r²SCAN+rVV10 run on one Fe atom on suspended graphene with a H-saturated double vacancy, each of its 4 edge atoms bearing one H (remark: not checked against measurements) finished: permeation barrier across the sheet, referenced to the landing site = 0.67 eV, through-plane migration barrier across the sheet from the deepest site = 0.73 eV
DD-PBE0 on r²SCAN+rVV10 geometries run on perovskite BaTiO3 with 6 Ca for Ba in 8 formula units, one quasi-random cell, stress-free, space group P42mc (remark: not checked against measurements) finished: theoretical electronic band gap = 3.72 eV
HSE run on β-Ga2O3 in C2/m, N(O)–Vac(Ga) complex, charge -1, spin 1/2, on the Ga site with 4 O at a mean 1.84 Å and the O site with 3 Ga at a mean 1.87 Å, about C1 symmetry, nucleus: Ga with 6 O at 1.93 to 2.05 Å, 2.9 Å from the atom with the most spin (remark: this charge is never the stable one; the isotropic part lacks core polarization) finished: isotropic hyperfine parameter a(⁶⁹Ga) = 15.9 MHz, ⁶⁹Ga anisotropic hyperfine parameter b (A∥ = a + 2b) = 2.36 MHz
r²SCAN + T-matrix and Boltzmann transport run on c-Si, Ar(i), defect conc. 1E20/cm³, charge 0 (remark: this method missed its lab check) finished: κ_lat at room temperature with boundary scattering (L = 20 nm) = 12.3 W/(m·K), κ_lat at room temperature with boundary scattering (L = 100 nm) = 22.9 W/(m·K), κ_lat at room temperature with boundary scattering (L = 1000 nm) = 39.7 W/(m·K)
ωB97M(2)//PBE0-D3(BJ) run on gas-phase reaction GaCl2(NEtMe) → GaCl2(NHMe) + C2H4 (remark: not checked against measurements) finished: enthalpy of activation at 298 K (one step) = 309.1 kJ/mol
r²SCAN run on amorphous In-Ga-Zn oxide (In:Ga:Zn = 2:2:1), O atom (bonded to 3 Ga; 3.17 Å from the defect) at interstitial H (charge +1; as a hydroxyl; nearest metals Ga at 2.3 Å, Ga at 2.5 Å, Ga at 2.5 Å, In at 2.6 Å and Zn at 3.0 Å) (remark: not checked against measurements; a learned potential made the glass; without the cell's charged background, about 0.2 eV higher per unit of positive charge; with the core hole its sign may differ) finished: initial-state O 1s core-level binding energy shift relative to the O average in the defect-free film = 0.12 eV, initial-state contribution to the O 1s binding energy shift, referenced to the same atom with no defect present = 0.34 eV
r²SCAN+rVV10 + harmonic transition-state theory on rescaled rev-vdW-DF2 geometries and vibrations run on outward diffusion of S at the Al-terminated θ-CuAl2(001) surface, 1.4 S atoms/nm², from its most stable site 2.15 to 5 Å deep to that on the surface (remark: not checked against measurements; rough, as the saddle is mainly a motion of other atoms) finished: base-10 logarithm of the rate constant in s⁻¹ at 200 °C = 6.4, base-10 logarithm of the rate constant in s⁻¹ at 300 °C = 7.6, base-10 logarithm of the rate constant in s⁻¹ at 400 °C = 8.4
optB88-vdW//r²SCAN+rVV10 run on amorphous SiO2 with 4.1 OH per 100 Å² of surface, reaction [C5H9O2]* + Ru(tmm)(CO)3 → [C5H9O2]Ru(tmm)(CO)2* + CO (Ru(tmm)(CO)3 = tricarbonyl(trimethylenemethane)ruthenium) at a full inhibitor layer of pivalic acid (bound by tBuCOOH + OH* → C5H9O2* + H2O; 2.8 per nm²), 1.45 nm² periodic slab model (remark: not checked against measurements; one patch of a glass that a learned potential made; the slab has a lower form) finished: reaction energy with the products still adsorbed, referenced to the separated reactants = 0.81 eV, reaction energy between isolated reactants and isolated products = 0.97 eV
ωB97M(2)//PBE0-D3(BJ) run on gas-phase reaction Ti(NEtMe)(OMe)3 → Ti(OMe)3 + NEtMe (remark: not checked against measurements) finished: BDE_298 = 296.2 kJ/mol
HSE run on a Si dangling bond (backed by two Si and one O) near the interface of HfO2 on Si(001), 0.4 Å into the Si from interface 1, the upper (001) face of Si against HfO2, total charge +1, reaction: Si-H + H on an anion → bare Si + H2 (remark: one path at one site in one model; the end was held apart, and is no minimum; this method missed its lab check) finished: energy of the final state relative to the initial state = 2.34 eV
LDA run on stack of α-In2Se3 (fourfold side up), α-In2Se3 (fourfold side down) and α-In2Se3 (fourfold side down) (bottom to top) in AcBbA CbBaC AbBcA stacking, anion positions in capital letters, lowest atomic plane first (remark: not checked against measurements; rough, as the gap is nearly or fully closed) finished: ⟨φ⟩_2 − ⟨φ⟩_1 (layer averages of the electrostatic potential at the atoms, numbered from the lowest layer) = 153.3 mV, ⟨φ⟩_3 − ⟨φ⟩_2 (layer averages of the electrostatic potential at the atoms, numbered from the lowest layer) = -915.7 mV
LC-ωPBE-D3(BJ)/SMD//B3LYP-D4 run on the aqueous cleavage of the Si-Si bond of SiH2(OH)-SiH2BH3⁻ (a cluster model of boron-doped silicon) by water, 3 further explicit waters, in pure water, direct path with no adduct (remark: this method missed its lab check) finished: G_rel of the reactant complex (RC) at 25 °C, with the infinitely separated reactants set to zero = 18.4 kJ/mol, Gibbs energy at 25 °C of the activated complex (forming Si···O, breaking Si···Si, transfer of 4 H) minus that of the isolated reactants = 188.8 kJ/mol, ΔG of the product complex vs. separated reactants (25 °C) = -80.2 kJ/mol
ωB97X-D3(BJ) run on prereaction complex for the ligand exchange HfF4(g) + SiH3N(CH3)2(g) → Hf(N(CH3)2)F3(g) + SiH3F(g), singlet state finished: entropy difference ΔS vs. free reactants (298 K, 1 bar) = -168.6 J/(mol K), Hirshfeld partial charge summed over the first reactant's atoms = -0.25 e
r²SCAN on r²SCAN+rVV10 geometries run on La2Si2O7 with an amorphous structure, reaction La-O + H2O → La-OH + H-O of one molecule with one La-O bond, reaction at one typical 2.43 Å bond, where the attacked La has 8 O ligands and the departing O binds 1 Si and 2 La at 108° and 157° to that bond (remark: not checked against measurements; a learned potential made the glass; other bonds change too; the search is unsure in glasses with a metal) finished: energy of the pre-reaction complex relative to the gas-phase molecule and the bare glass = 0.19 eV
LC-ωPBE-D3(BJ)/SMD//B3LYP-D4 with no outer waters run on the aqueous conversion of [Ti(NH3)(OH)4] (trigonal bipyramidal, singlet) to [TiO(NH3)(OH)2] (tetrahedral, singlet), balanced by liquid water (remark: not checked against measurements) finished: ΔG° at 25 °C = 7.4 kJ/mol
optB88-vdW//rev-vdW-DF2 run on BOC(CH3)(CHC(CH3)(O))* → acac* + B* on the Cu(111) surface, acac: acetylacetonate (remark: not checked against measurements) finished: reaction energy relative to isolated adsorbed species, without coadsorbate interactions = 1.77 eV
ωB97M-V/SMD//B3LYP-D4 run on aqueous cleavage of the B-O bond of [B(OH)3-OSiH3]⁻ (a cluster model of borosilicate glass) by acid hydrolysis with H3O⁺, reactants plus 3 explicit H2O, etchant conc. 1 M, dissociative mechanism (remark: this method missed its lab check) finished: G_rel of the reactant complex (RC) at 25 °C, with the infinitely separated reactants set to zero = -20.5 kJ/mol, Gibbs energy of the first transition state relative to the separated reactants (B-O breaks, 25 °C) = 2.6 kJ/mol, Gibbs free energy of the intermediate (bond cleaved, nothing in its place) relative to the separated reactants at 25 °C = -36.1 kJ/mol, ΔG_TS2 relative to the free reactants (B-O bond forming, T = 25 °C) = -3.5 kJ/mol, ΔG of the product complex vs. separated reactants (25 °C) = -6.4 kJ/mol
r²SCAN run on low-density a-InGaZnO4 (ρ = 5.24 g/cm³), In atom (with a share of the trapped electrons; neighbours O at 2.15, 2.18, 2.31 and 2.35 Å; nearest metal Zn at 2.64 Å; 2.8 Å from the defect) at interstitial H (charge -1; as a hydroxyl; nearest metals Ga at 2.5 Å, In at 2.8 Å, Zn at 3.1 Å, Ga at 3.2 Å and Zn at 5.4 Å) (remark: not checked against measurements; a learned potential made the glass; it may ionize in a larger cell; metals trap two of the electrons, and in HSE06 such forms are almost never as stable as charge +1; includes a lasting rearrangement of the glass; without the cell's charged background, about 0.2 eV higher per unit of positive charge; with the core hole its sign may differ) finished: initial-state In 1s core-level binding energy shift relative to the In average in the defect-free film = 0.08 eV, initial-state contribution to the In 1s binding energy shift, referenced to the same atom with no defect present = -0.77 eV
B2GP-PLYP-D3(BJ)//ωB97X-D3(BJ) run on gaseous Rh(acac)2⁺, singlet, cation of: bis(acetylacetonato)rhodium (remark: a ground state's spin is unsure) finished: E(triplet) − E(singlet) = 0.09 eV
transition-state theory on optB88-vdW//r²SCAN+rVV10 run on Pt (111), bare, reaction Ru(tmm)(CO)3 → Ru(tmm)(CO)2* + CO* (Ru(tmm)(CO)3 = tricarbonyl(trimethylenemethane)ruthenium) at a full inhibitor layer of bis(dimethylamino)dimethylsilane (bound by SiMe2(NMe2)2 → SiC6H17N2* + ½ H2; 1.2 per nm²), surface cell area 1.67 nm², p = 10 Pa (remark: not checked against measurements; with estimated vibrations) finished: log₁₀ of the net reaction rate per surface site (s⁻¹) at 150 °C, side reactions ignored = 4.2, log₁₀ of the net reaction rate per surface site (s⁻¹) at 250 °C, side reactions ignored = 4.2, log₁₀ of the net reaction rate per surface site (s⁻¹) at 350 °C, side reactions ignored = 4.1
optB88-vdW//rev-vdW-DF2 run on the reaction SiH4* → SiH3* + H* on Rh(111) precovered with 1.9 acac per nm², 1.57 nm² cell, acac: acetylacetonate (remark: the same calculation in rev-vdW-DF2 missed its lab check on clean surfaces' barriers; any barrier to entering the layer is left out; the saddle is mainly another motion than the bond's breaking) finished: transition-state energy referenced to the vapour-phase reactant = -0.42 eV
GGA-PBEsol run on Ca-doped wurtzite Zn0.67Mg0.33O with Ca on 8.33% of cation sites, cell and ions relaxed to zero stress, one Zn28Mg16Ca4O48 SQS cell, single ferroelectric domain (remark: not checked against measurements) finished: piezoelectric tensor element e33 = 1.55 C/m2, piezoelectric tensor element e31 = -0.62 C/m2, piezoelectric tensor element e15 = -0.45 C/m2, e31,f = -1.59 C/m2
r²SCAN with semicore states run on non-crystalline In–Ga–Zn oxide with [In]:[Ga]:[Zn] = 10:1:1, Zn atom (bonded to 4 O at 1.98 to 2.15 Å), defect-free quenched configuration #1 (remark: such values missed their lab check; a learned potential made the glass) finished: ⁶⁷Zn NMR quadrupolar coupling parameter C_Q = 25.6 MHz
r²SCAN+rVV10 run on freestanding (010)-oriented HfO2 thin film 6 cation layers thick, cut from the ferroelectric orthorhombic Pca2_1 phase, polarization along c, fluorine substituted for oxygen 2:1 on both surfaces, 2 O replaced per surface per 26 Å² cell (remark: not checked against measurements; the k-mesh can miss a band edge) finished: ionisation energy (mean of both faces) = 7.55 eV, χ (mean of both faces) = 2.82 eV, theoretical electronic band gap (counting any surface states) = 4.74 eV